DFT results

formula & space group & system & expt. & theory & remark & result \\
\hline
CdRbK3P2 & R3m & - & - & SCAN+rVV10 & - & hole mass (harmonic mean over directions) 2.304 m_e; energy of mixing from Rb4CdP2 and K4CdP2 in the R-3m structure 3.319 meV/atom \\
Rb2AgCoCl6 & Fm-3m & Sn substituting for Co, 1 in 4 & - & HSE06 & - & calculated widest gap near the Fermi level 1.702 eV; calculated gap between filled and empty levels 0.000 eV; net spin moment of the cell 7 μB; largest spin moment on one atom 2.670 μB \\
ZnHgMg2Se4 & I-42m & (100) face, film thickness 8.9 Å & - & HSEsol & - & calculated band gap 1.80 eV \\
Zn2CdS2Se & R3m & (11-20) face, film thickness 9.8 Å & - & PBEsol & - & ionization potential 5.74 eV \\
Hf2Ti3Al2C3 & R3m & B substituting for C (next to 6 Hf), 1 in 12 & - & PBEsol & - & substitution energy 1.57 eV \\
InIrO4 & P2/c & (001) face, film thickness 7.9 Å & - & HSE06 & doubtful & calculated band gap 0.48 eV \\
RhFeSe2 & P-4m2 & - & - & PBEsol & doubtful: it includes the strain energy of another functional's geometry & formation energy -0.17 eV/atom \\
In4AuPd & P4/mmm & (101) face, film thickness 7.4 Å & - & HISS & - & work function 4.17 eV \\
InMg3O & Pm-3m & - & - & HSE06 & doubtful: it includes the strain energy of another functional's geometry & formation energy -0.98 eV/atom \\
In8PtPd3Zr4 & I4/mmm & - & - & PBEsol & - & longitudinal speed of sound in a polycrystal 4.357 km/s; transverse speed of sound in a polycrystal 2.223 km/s; elastic Debye temperature 276.8 K \\
Ti2Cu3Al & P63/mmc & (10-10) surface, 8.5 Å film & - & r2SCAN+D3(BJ) & - & magnetic moment 0.49 μB/atom \\
Pd4Sr3Sb4 & Pmmm & neutral strontium monovacancy (V(Sr)) (12-fold site), 33 atoms per supercell, pure elements as reference & - & r²SCAN & - & formation energy 3.89 eV \\
majindeite (Mo3Mg2O8) & - & tellurium dopant on a molybdenum site (Te(Mo)), 1/6 substitution & - & PBEsol & doubtful: a label or description may not fit the structure that was computed & calculated widest gap near the Fermi level 0.202 eV; calculated gap between filled and empty levels 0.000 eV \\
AlAg7 & Pmmm & zinc dopant on a silver site (Zn(Ag)) (site 3 of 4), 1/28 substitution & - & r²SCAN & - & density of states within about 0.4 eV of the Fermi level 0.252 states/eV per atom \\
Ag4Cd2SnPbTe8 & Amm2 & - & - & SevenNet-l3i5 (machine-learned potential) & - & transverse speed of sound in a polycrystal 1.273 km/s; elastic Debye temperature 129.8 K \\
Al4Mn4Si3Ge & I4mm & - & - & r²SCAN & - & magnetic moment 0.62 μB/atom \\
VCl3 & P-31m & - & VCl3 (R-3): formation enthalpy -137 kcal/mol (298 K) & r²SCAN & doubtful: it includes the strain energy of another functional's geometry & formation energy -1.63 eV/atom \\
PtZrGe & P6_3mc & aluminum dopant on a germanium site (Al(Ge)), 1/12 substitution & - & r2SCAN+SOC & doubtful: it includes the strain energy of another functional's geometry & substitution energy -0.49 eV \\
alpha-Cu3V2O8 & P-1 & Ir substituting for V, 1 in 4 & - & r²SCAN & - & net spin moment of the cell 5.968 μB; largest spin moment on one atom 0.690 μB \\
CaLa2P & R-3m & (11-20) surface, 6.0 Å film & - & PBEsol & - & density of states within about 0.2 eV of the Fermi level 1.579 states/eV per atom \\
GeBiSbTe4 & P2 & neutral antimony-on-bismuth antisite (Sb(Bi)) (site 1 of 2), 28 atoms per supercell, pure elements as reference & - & AM05 & doubtful: it includes the strain energy of another functional's geometry & formation energy 0.23 eV \\
B6PAs3Sb2 & P3m1 & neutral phosphorus monovacancy (V(P)), calculated in a cell of 48 atoms & - & LDA & doubtful: the cell, or its vacuum, may be too small for this result & largest spin moment on one atom 0.783 μB \\
In3Se2S2 & C2/m & (001) surface, 6.6 Å film & - & r2SCAN+SOC & doubtful: it includes the strain energy of another functional's geometry & surface energy 0.28 J/m2 \\
SrAuP & Cmc21 & (100) surface, 12.0 Å film & - & LDA & doubtful: it includes the strain energy of another functional's geometry & surface energy 0.62 J/m2 \\